Relaxed structures from a DFT study of a Ge vacancy near the interface of pseudomorphic Si0.5Ge0.5 on Si(001)

They can include metastable forms and reference structures, such as a clean host or a free molecule. Learned potentials proposed many of the starting structures, and made any amorphous part.

A periodic cell (Ge59Si180, charge -2), relaxed in r2SCAN:
239
Lattice="12.174 0 0 0 12.174 0 0 0 33.1968" pbc="T T T"
Ge 7.93 0.586 0.738
Si 11.588 1.812 0.691
Si 3.053 3.017 0.739
Si 6.685 4.26 0.691
Ge 10.35 5.474 0.704
Ge 1.837 6.669 0.742
Si 5.475 7.96 0.714
Ge 9.129 9.156 0.735
Ge 0.635 10.305 0.728
Si 4.279 11.563 0.755
Ge 0.027 0.022 2.131
Si 3.657 1.208 2.128
Ge 7.259 2.454 2.142
Ge 11.01 3.622 2.122
Si 2.423 4.803 2.123
Ge 6.081 6.099 2.074
Si 4.898 9.751 2.132
Ge 9.806 7.324 2.179
Si 1.242 8.496 2.159
Si 8.524 10.951 2.181
Si 1.868 0.609 3.523
Si 5.445 1.79 3.543
Si 0.636 4.263 3.539
Ge 4.227 5.483 3.513
Si 6.702 10.354 3.536
Ge 9.141 3.045 3.551
Ge 7.902 6.728 3.553
Si 11.665 7.874 3.575
Ge 3.068 9.14 3.554
Ge 10.379 11.509 3.584
Ge 1.228 2.424 4.946
Si 0.139 6.074 4.928
Si 3.571 7.256 4.942
Si 7.3 8.559 4.937
Si 2.406 11.002 4.922
Si 6.072 12.159 4.92
Ge 9.735 1.199 5.007
Ge 4.859 3.626 4.958
Ge 8.531 4.888 4.999
Ge 11.149 9.693 5.038
Si 7.843 0.608 6.335
Ge 10.465 5.511 6.347
Ge 5.432 7.902 6.277
Ge 9.178 9.088 6.336
Si 4.228 11.578 6.263
Si 11.582 1.805 6.386
Si 3.023 3.077 6.379
Si 6.696 4.237 6.362
Ge 1.762 6.946 6.486
Ge 0.869 10.191 6.597
Ge 3.616 1.204 7.731
Si 7.252 2.416 7.713
Si 11.016 3.638 7.718
Si 2.462 4.94 7.666
Ge 4.568 9.69 7.69
Ge 8.467 10.949 7.727
Si 12.166 12.158 7.741
Ge 6.138 6.093 7.755
Si 9.95 7.354 7.786
Ge 2.359 9.072 8.89
Si 5.449 1.867 9.124
Ge 9.135 3.023 9.059
Ge 0.666 4.278 9.132
Si 4.239 5.482 9.119
Si 8.043 6.743 9.093
Ge 6.526 10.314 9.1
Si 10.344 11.527 9.122
Si 1.756 0.634 9.153
Ge 11.91 8.024 9.172
Ge 3.514 7.355 10.429
Ge 6.059 0.044 10.536
Ge 9.712 1.172 10.524
Si 1.247 2.443 10.546
Si 4.809 3.664 10.5
Ge 8.514 4.884 10.488
Ge 7.277 8.498 10.526
Si 10.914 9.737 10.534
Si 2.302 10.95 10.451
Si 0.044 6.096 10.554
Ge 11.581 1.816 11.94
Si 3.036 3.053 11.935
Ge 6.647 4.231 11.912
Ge 10.364 5.502 11.914
Si 5.392 7.89 11.857
Si 9.095 9.19 11.918
Ge 0.537 10.408 11.943
Ge 4.144 11.564 11.872
Si 7.897 0.613 11.969
Si 1.831 6.614 11.957
Si 3.613 1.234 13.297
Si 7.305 2.425 13.336
Ge 6.002 6.1 13.338
Ge 9.661 7.347 13.327
Ge 1.194 8.487 13.293
Ge 4.854 9.718 13.281
Si 8.536 10.984 13.325
Si 12.124 0.007 13.389
Ge 10.938 3.661 13.382
Si 2.425 4.839 13.361
Ge 1.808 0.626 14.724
Ge 5.449 1.82 14.727
Si 9.074 3.064 14.744
Si 0.615 4.271 14.74
Si 7.861 6.672 14.734
Ge 6.7 10.377 14.723
Si 10.321 11.569 14.741
Si 4.204 5.449 14.773
Ge 11.52 7.954 14.764
Ge 3.037 9.074 14.753
Ge 9.694 1.226 16.141
Si 4.847 3.661 16.145
Si 8.482 4.872 16.121
Si 6.059 0.002 16.158
Ge 1.201 2.47 16.177
Ge 12.16 6.075 16.161
Si 3.636 7.254 16.167
Ge 7.289 8.497 16.153
Si 10.921 9.787 16.159
Ge 2.424 10.949 16.168
Si 7.861 0.6 17.541
Si 6.673 4.263 17.508
Si 10.294 5.459 17.523
Si 5.437 7.894 17.54
Si 9.13 9.14 17.539
Si 0.562 10.355 17.542
Si 4.268 11.569 17.548
Si 11.532 1.831 17.553
Si 3.061 3.058 17.551
Si 1.826 6.697 17.554
Si 12.15 0.006 18.908
Si 3.647 1.221 18.906
Si 7.278 2.441 18.891
Si 10.921 3.654 18.905
Si 2.429 4.872 18.916
Si 6.071 6.077 18.898
Si 9.727 7.3 18.889
Si 1.195 8.527 18.898
Si 4.853 9.731 18.901
Si 8.496 10.955 18.901
Si 1.812 0.612 20.261
Si 5.466 1.831 20.271
Si 9.103 3.039 20.267
Si 0.589 4.26 20.26
Si 4.253 5.477 20.276
Si 7.9 6.694 20.257
Si 11.55 7.902 20.262
Si 3.023 9.136 20.263
Si 6.679 10.337 20.267
Si 10.324 11.566 20.266
Si 9.72 1.216 21.632
Si 1.201 2.436 21.625
Si 4.858 3.652 21.639
Si 8.507 4.87 21.627
Si 12.164 6.083 21.63
Si 3.641 7.309 21.628
Si 7.293 8.515 21.63
Si 10.94 9.734 21.622
Si 2.421 10.961 21.628
Si 6.076 12.171 21.626
Si 7.9 0.603 22.995
Si 11.552 1.824 22.99
Si 3.028 3.043 22.992
Si 6.687 4.261 22.997
Si 10.337 5.474 22.991
Si 1.817 6.694 22.992
Si 5.467 7.912 22.993
Si 9.12 9.124 22.992
Si 0.594 10.346 22.988
Si 4.25 11.566 22.99
Si 3.643 1.217 24.354
Si 7.298 2.432 24.358
Si 10.949 3.65 24.357
Si 2.426 4.869 24.357
Si 6.078 6.086 24.359
Si 9.732 7.3 24.357
Si 1.208 8.522 24.353
Si 4.862 9.74 24.354
Si 8.514 10.951 24.356
Si 12.163 12.172 24.354
Si 1.819 0.608 25.716
Si 5.471 1.824 25.718
Si 9.126 3.037 25.721
Si 0.602 4.261 25.721
Si 4.254 5.474 25.721
Si 7.908 6.69 25.721
Si 11.559 7.91 25.72
Si 3.036 9.129 25.715
Si 6.689 10.343 25.718
Si 10.34 11.561 25.72
Si 9.738 1.213 27.087
Si 1.218 2.435 27.082
Si 4.868 3.648 27.084
Si 8.519 4.863 27.085
Si 12.17 6.087 27.087
Si 3.646 7.303 27.079
Si 7.3 8.517 27.081
Si 10.952 9.736 27.086
Si 2.432 10.956 27.078
Si 6.083 12.171 27.08
Si 7.908 0.604 28.445
Si 11.57 1.821 28.446
Si 3.046 3.041 28.449
Si 10.345 5.472 28.449
Si 1.825 6.697 28.449
Si 5.475 7.905 28.44
Si 9.124 9.126 28.448
Si 0.61 10.347 28.442
Si 4.259 11.562 28.442
Si 6.695 4.253 28.45
Si 3.656 1.212 29.811
Si 7.303 2.425 29.816
Si 10.963 3.645 29.81
Si 2.442 4.871 29.812
Si 6.084 6.081 29.808
Si 9.732 7.299 29.81
Si 1.221 8.528 29.81
Si 4.872 9.732 29.8
Si 8.52 10.956 29.811
Si 0.013 12.172 29.811
Si 1.842 0.598 31.184
Si 5.476 1.818 31.185
Si 9.137 3.033 31.17
Si 0.621 4.251 31.172
Si 4.266 5.478 31.183
Si 7.904 6.692 31.175
Si 11.563 7.913 31.162
Si 3.054 9.129 31.174
Si 6.691 10.344 31.17
Si 10.357 11.565 31.163
Si 9.769 1.214 32.533
Si 1.24 2.427 32.545
Si 4.857 3.644 32.549
Si 8.499 4.851 32.523
Si 0.01 6.087 32.509
Si 3.675 7.314 32.543
Si 7.289 8.52 32.536
Si 10.963 9.742 32.518
Si 6.074 12.157 32.546
Si 2.48 10.953 32.55

A periodic cell (Ge59Si180), relaxed in r2SCAN:
239
Lattice="12.174 0 0 0 12.174 0 0 0 33.1968" pbc="T T T"
Ge 7.907 0.601 0.718
Si 11.581 1.829 0.685
Si 3.04 3.013 0.739
Si 6.667 4.258 0.696
Ge 10.327 5.462 0.67
Ge 1.825 6.67 0.719
Si 5.471 7.959 0.684
Ge 9.099 9.167 0.698
Ge 0.623 10.312 0.704
Si 4.273 11.579 0.728
Ge 0.021 0.029 2.11
Si 3.649 1.201 2.129
Ge 7.245 2.452 2.147
Ge 10.989 3.636 2.119
Si 2.406 4.811 2.11
Ge 6.062 6.111 2.069
Ge 9.746 7.311 2.111
Si 1.221 8.497 2.126
Si 4.918 9.767 2.077
Si 8.486 10.957 2.146
Si 1.847 0.61 3.521
Si 0.63 4.264 3.53
Ge 4.207 5.479 3.503
Ge 7.884 6.73 3.547
Si 11.594 7.866 3.479
Ge 3.086 9.161 3.466
Si 6.685 10.362 3.529
Ge 10.335 11.553 3.518
Si 5.427 1.794 3.55
Ge 9.132 3.042 3.555
Si 0.04 6.099 4.878
Si 3.615 7.328 4.886
Si 7.28 8.564 4.927
Ge 11.022 9.676 4.904
Si 2.44 10.971 4.887
Si 6.053 12.159 4.926
Ge 9.726 1.188 5.012
Ge 1.217 2.428 4.952
Ge 4.85 3.645 4.962
Ge 8.513 4.886 4.993
Si 7.834 0.597 6.34
Ge 1.724 7.038 6.313
Ge 5.428 7.935 6.296
Ge 9.155 9.059 6.33
Ge 0.782 10.025 6.348
Si 4.199 11.612 6.284
Si 11.615 1.686 6.385
Si 2.987 3.182 6.372
Si 6.688 4.243 6.367
Ge 10.45 5.456 6.357
Ge 3.595 1.277 7.735
Si 7.255 2.415 7.714
Si 11.037 3.559 7.72
Si 2.419 5.077 7.716
Ge 4.573 9.724 7.726
Ge 8.467 10.931 7.727
Ge 6.147 6.11 7.756
Si 9.971 7.331 7.784
Si 0.041 11.978 7.754
Si 1.779 0.585 9.15
Si 5.454 1.874 9.128
Ge 9.142 3.008 9.063
Ge 0.654 4.275 9.145
Si 4.258 5.506 9.135
Si 8.059 6.745 9.105
Ge 2.558 9.024 9.149
Ge 6.543 10.317 9.131
Si 10.348 11.485 9.129
Ge 11.935 8.03 9.181
Ge 6.069 0.053 10.549
Ge 9.739 1.16 10.52
Si 1.255 2.416 10.541
Si 4.816 3.665 10.505
Ge 8.534 4.88 10.491
Ge 7.304 8.497 10.546
Si 2.357 10.969 10.539
Si 0.061 6.099 10.572
Ge 3.604 7.298 10.568
Si 10.937 9.725 10.562
Ge 11.592 1.816 11.947
Si 3.045 3.04 11.935
Ge 6.662 4.234 11.916
Ge 10.37 5.513 11.931
Si 5.468 7.894 11.941
Si 9.117 9.178 11.945
Ge 4.196 11.579 11.937
Si 7.922 0.608 11.969
Si 1.833 6.603 12.002
Ge 0.555 10.407 11.975
Si 3.633 1.249 13.332
Si 7.324 2.424 13.337
Ge 1.207 8.487 13.327
Ge 4.884 9.723 13.332
Si 8.552 10.984 13.336
Si 12.139 0.014 13.406
Ge 10.953 3.664 13.389
Si 2.436 4.817 13.379
Ge 6.039 6.079 13.381
Ge 9.675 7.344 13.358
Ge 1.823 0.628 14.743
Ge 5.476 1.827 14.745
Si 9.088 3.066 14.749
Si 0.625 4.265 14.758
Si 4.216 5.441 14.787
Si 7.886 6.665 14.772
Ge 11.533 7.951 14.791
Ge 3.053 9.074 14.78
Ge 6.732 10.38 14.757
Si 10.335 11.571 14.754
Ge 9.706 1.229 16.15
Si 8.502 4.863 16.145
Si 6.075 0.007 16.176
Ge 1.21 2.467 16.194
Si 4.865 3.661 16.164
Ge 0 6.07 16.179
Si 3.649 7.247 16.182
Ge 7.306 8.494 16.178
Si 10.931 9.79 16.174
Ge 2.435 10.95 16.186
Si 6.687 4.264 17.526
Si 10.309 5.457 17.541
Si 7.876 0.606 17.554
Si 11.54 1.831 17.566
Si 3.073 3.056 17.562
Si 1.838 6.695 17.568
Si 5.447 7.892 17.554
Si 9.145 9.141 17.558
Si 0.572 10.355 17.556
Si 4.281 11.571 17.56
Si 12.156 0.006 18.918
Si 3.655 1.22 18.916
Si 7.288 2.442 18.905
Si 10.932 3.652 18.92
Si 2.44 4.869 18.926
Si 6.082 6.079 18.91
Si 9.738 7.299 18.903
Si 1.204 8.526 18.908
Si 4.86 9.731 18.91
Si 8.505 10.957 18.913
Si 1.819 0.612 20.269
Si 5.473 1.832 20.28
Si 9.111 3.041 20.278
Si 0.598 4.259 20.269
Si 4.261 5.478 20.284
Si 7.908 6.697 20.266
Si 11.56 7.903 20.271
Si 3.03 9.137 20.27
Si 6.686 10.338 20.274
Si 10.331 11.567 20.276
Si 9.724 1.217 21.639
Si 1.207 2.435 21.632
Si 4.864 3.653 21.645
Si 8.512 4.872 21.634
Si 12.17 6.083 21.636
Si 3.645 7.309 21.632
Si 7.298 8.517 21.636
Si 10.945 9.735 21.628
Si 2.424 10.961 21.633
Si 6.079 12.171 21.632
Si 7.902 0.604 22.999
Si 11.555 1.826 22.994
Si 3.032 3.044 22.996
Si 6.69 4.263 23.001
Si 10.341 5.476 22.995
Si 1.821 6.696 22.995
Si 5.47 7.913 22.996
Si 9.124 9.127 22.996
Si 0.597 10.348 22.991
Si 4.252 11.567 22.993
Si 12.162 -0.001 24.355
Si 3.642 1.218 24.354
Si 7.298 2.433 24.358
Si 10.95 3.652 24.357
Si 2.428 4.87 24.357
Si 6.079 6.088 24.36
Si 9.734 7.302 24.358
Si 1.208 8.523 24.354
Si 4.861 9.74 24.354
Si 8.514 10.952 24.358
Si 1.816 0.611 25.714
Si 5.47 1.825 25.714
Si 9.125 3.04 25.718
Si 0.602 4.264 25.718
Si 4.253 5.476 25.718
Si 7.908 6.694 25.719
Si 11.559 7.913 25.72
Si 3.035 9.131 25.713
Si 6.686 10.344 25.716
Si 10.339 11.563 25.719
Si 9.733 1.216 27.081
Si 1.212 2.438 27.078
Si 4.864 3.649 27.078
Si 8.516 4.865 27.079
Si 12.169 6.088 27.082
Si 3.642 7.304 27.075
Si 7.296 8.519 27.079
Si 10.948 9.739 27.082
Si 2.425 10.959 27.073
Si 6.077 12.172 27.073
Si 7.901 0.606 28.435
Si 11.563 1.826 28.44
Si 3.039 3.045 28.44
Si 6.69 4.255 28.439
Si 10.343 5.474 28.441
Si 1.821 6.699 28.444
Si 5.468 7.906 28.434
Si 9.119 9.13 28.443
Si 0.604 10.351 28.437
Si 4.25 11.566 28.433
Si 0.004 0.003 29.803
Si 3.646 1.217 29.8
Si 7.293 2.426 29.801
Si 10.954 3.648 29.805
Si 2.435 4.872 29.803
Si 6.074 6.079 29.797
Si 9.726 7.299 29.798
Si 1.212 8.53 29.802
Si 4.86 9.736 29.786
Si 8.513 10.962 29.802
Si 6.677 10.352 31.15
Si 1.831 0.604 31.173
Si 5.465 1.828 31.168
Si 9.121 3.032 31.157
Si 0.614 4.253 31.16
Si 4.258 5.475 31.176
Si 7.896 6.689 31.157
Si 11.553 7.917 31.15
Si 3.045 9.133 31.161
Si 10.347 11.575 31.155
Si 9.758 1.224 32.529
Si 1.231 2.433 32.537
Si 4.845 3.641 32.547
Si 8.471 4.845 32.508
Si 12.169 6.088 32.492
Si 3.665 7.315 32.525
Si 7.274 8.522 32.5
Si 10.948 9.747 32.501
Si 2.472 10.958 32.534
Si 6.062 12.17 32.519

A periodic cell (Ge59Si180, charge +1, net moment 1 μB), relaxed in r2SCAN:
239
Lattice="12.174 0 0 0 12.174 0 0 0 33.1968" pbc="T T T"
Ge 7.911 0.596 0.721
Si 11.584 1.827 0.691
Si 3.039 3.013 0.746
Si 6.666 4.259 0.697
Ge 10.331 5.464 0.674
Ge 1.826 6.671 0.722
Si 5.47 7.96 0.69
Ge 9.104 9.165 0.703
Ge 0.624 10.31 0.706
Si 4.272 11.577 0.733
Ge 0.021 0.023 2.116
Si 3.647 1.199 2.135
Ge 7.244 2.451 2.142
Ge 10.99 3.638 2.124
Si 2.407 4.815 2.116
Ge 6.061 6.113 2.073
Ge 9.754 7.313 2.12
Si 1.223 8.497 2.131
Si 4.913 9.766 2.087
Si 8.489 10.952 2.152
Si 1.844 0.606 3.529
Si 5.431 1.793 3.547
Ge 9.129 3.041 3.549
Si 0.633 4.265 3.536
Ge 4.208 5.478 3.511
Ge 7.887 6.729 3.546
Si 11.606 7.866 3.495
Ge 3.08 9.158 3.482
Si 6.684 10.362 3.53
Ge 10.339 11.552 3.53
Si 0.037 6.094 4.894
Si 3.618 7.328 4.903
Si 7.281 8.564 4.923
Ge 11.023 9.67 4.924
Si 2.447 10.971 4.905
Si 6.059 12.163 4.923
Ge 9.722 1.193 5.011
Ge 1.217 2.427 4.954
Ge 4.853 3.641 4.962
Ge 8.507 4.882 4.988
Si 7.834 0.601 6.34
Ge 1.747 6.963 6.341
Ge 5.439 7.93 6.3
Ge 9.146 9.062 6.333
Si 4.214 11.613 6.285
Si 11.604 1.713 6.379
Si 2.997 3.155 6.368
Si 6.688 4.239 6.366
Ge 10.437 5.455 6.356
Ge 0.762 10.099 6.383
Ge 3.603 1.267 7.738
Si 7.255 2.416 7.715
Si 11.028 3.57 7.723
Si 2.433 5.029 7.725
Ge 4.608 9.733 7.719
Ge 8.471 10.94 7.725
Ge 6.143 6.102 7.754
Si 9.941 7.324 7.777
Si 0.025 12.029 7.764
Si 5.459 1.873 9.129
Ge 9.138 3.01 9.065
Ge 0.652 4.266 9.145
Si 4.264 5.494 9.136
Si 8.043 6.739 9.108
Ge 2.582 9.039 9.099
Ge 6.559 10.324 9.134
Si 10.343 11.5 9.131
Si 1.781 0.598 9.15
Ge 11.899 8.02 9.151
Ge 6.071 0.055 10.55
Ge 9.733 1.168 10.525
Si 1.254 2.418 10.548
Si 4.822 3.66 10.509
Ge 8.531 4.88 10.492
Ge 3.598 7.301 10.543
Ge 7.303 8.498 10.542
Si 10.936 9.73 10.545
Si 2.351 10.969 10.52
Si 0.065 6.101 10.556
Ge 11.591 1.815 11.947
Si 3.047 3.043 11.935
Ge 6.664 4.233 11.921
Ge 10.371 5.518 11.922
Si 5.462 7.899 11.929
Si 9.119 9.176 11.937
Ge 4.192 11.574 11.924
Si 7.92 0.61 11.973
Si 1.832 6.613 11.987
Ge 0.556 10.399 11.961
Si 3.629 1.246 13.325
Si 7.323 2.424 13.34
Ge 1.206 8.488 13.323
Ge 4.878 9.723 13.327
Si 8.552 10.982 13.331
Si 12.138 0.01 13.398
Ge 10.955 3.668 13.383
Si 2.436 4.825 13.369
Ge 6.035 6.084 13.372
Ge 9.677 7.346 13.352
Ge 1.822 0.624 14.737
Ge 5.473 1.824 14.741
Si 9.089 3.068 14.746
Si 10.335 11.568 14.748
Si 0.627 4.268 14.751
Si 4.215 5.445 14.782
Si 7.885 6.668 14.765
Ge 11.533 7.95 14.789
Ge 3.051 9.075 14.778
Ge 6.73 10.377 14.751
Ge 9.708 1.229 16.145
Si 8.499 4.865 16.14
Si 6.074 0.006 16.173
Ge 1.21 2.468 16.188
Si 4.862 3.661 16.158
Ge 12.172 6.07 16.177
Si 3.647 7.248 16.18
Ge 7.304 8.494 16.175
Si 10.93 9.79 16.172
Ge 2.434 10.951 16.186
Si 7.877 0.605 17.55
Si 6.684 4.263 17.521
Si 10.307 5.457 17.539
Si 11.541 1.832 17.563
Si 3.072 3.056 17.558
Si 1.838 6.695 17.567
Si 5.446 7.892 17.552
Si 9.144 9.14 17.555
Si 0.571 10.355 17.555
Si 4.281 11.57 17.559
Si 12.156 0.007 18.917
Si 3.654 1.221 18.914
Si 7.287 2.442 18.901
Si 10.93 3.652 18.917
Si 2.438 4.869 18.924
Si 6.079 6.078 18.908
Si 9.736 7.299 18.902
Si 1.203 8.526 18.908
Si 4.86 9.731 18.91
Si 8.505 10.958 18.911
Si 1.819 0.612 20.268
Si 5.473 1.831 20.278
Si 9.11 3.04 20.276
Si 0.597 4.259 20.268
Si 4.261 5.476 20.283
Si 7.907 6.696 20.265
Si 11.559 7.903 20.271
Si 3.029 9.137 20.27
Si 6.686 10.339 20.273
Si 10.331 11.568 20.275
Si 9.723 1.217 21.638
Si 1.206 2.435 21.632
Si 4.863 3.652 21.644
Si 8.511 4.872 21.634
Si 12.169 6.083 21.636
Si 3.644 7.309 21.632
Si 7.297 8.517 21.635
Si 10.944 9.735 21.628
Si 2.424 10.961 21.633
Si 6.079 12.172 21.631
Si 7.902 0.603 22.998
Si 11.555 1.825 22.994
Si 3.032 3.044 22.995
Si 6.69 4.263 23.001
Si 10.341 5.476 22.994
Si 1.821 6.695 22.995
Si 5.47 7.913 22.995
Si 9.124 9.126 22.995
Si 0.597 10.347 22.991
Si 4.252 11.566 22.993
Si 12.162 -0.001 24.355
Si 3.642 1.218 24.355
Si 7.298 2.433 24.358
Si 10.95 3.651 24.357
Si 2.427 4.87 24.357
Si 6.079 6.088 24.36
Si 9.733 7.302 24.358
Si 1.208 8.523 24.354
Si 4.861 9.74 24.354
Si 8.513 10.952 24.358
Si 1.816 0.61 25.714
Si 5.47 1.825 25.715
Si 9.125 3.039 25.719
Si 0.602 4.263 25.718
Si 4.253 5.476 25.719
Si 7.908 6.693 25.72
Si 11.559 7.913 25.72
Si 3.035 9.131 25.714
Si 6.687 10.343 25.717
Si 10.339 11.563 25.719
Si 9.733 1.215 27.082
Si 1.212 2.438 27.078
Si 4.864 3.649 27.078
Si 8.516 4.865 27.081
Si 12.168 6.088 27.083
Si 3.642 7.304 27.075
Si 7.297 8.519 27.08
Si 10.948 9.739 27.083
Si 2.426 10.959 27.073
Si 6.078 12.172 27.075
Si 7.902 0.606 28.437
Si 11.563 1.826 28.441
Si 3.04 3.044 28.441
Si 6.691 4.254 28.441
Si 10.343 5.474 28.442
Si 1.822 6.699 28.444
Si 5.469 7.905 28.436
Si 9.12 9.131 28.444
Si 0.605 10.351 28.438
Si 4.252 11.566 28.435
Si 0.006 0.004 29.804
Si 3.647 1.217 29.802
Si 7.294 2.426 29.805
Si 10.954 3.648 29.806
Si 2.435 4.872 29.804
Si 6.074 6.078 29.8
Si 9.726 7.299 29.8
Si 1.213 8.53 29.802
Si 4.861 9.736 29.788
Si 8.514 10.962 29.805
Si 1.833 0.604 31.176
Si 5.467 1.827 31.172
Si 9.123 3.033 31.161
Si 0.615 4.253 31.162
Si 4.257 5.473 31.178
Si 7.896 6.69 31.16
Si 11.554 7.916 31.151
Si 3.046 9.132 31.162
Si 6.678 10.351 31.153
Si 10.35 11.575 31.157
Si 9.76 1.224 32.532
Si 1.232 2.433 32.541
Si 8.473 4.848 32.512
Si 12.172 6.088 32.494
Si 3.665 7.315 32.527
Si 7.274 8.522 32.506
Si 10.95 9.747 32.503
Si 2.472 10.958 32.535
Si 6.062 12.167 32.525
Si 4.843 3.641 32.551
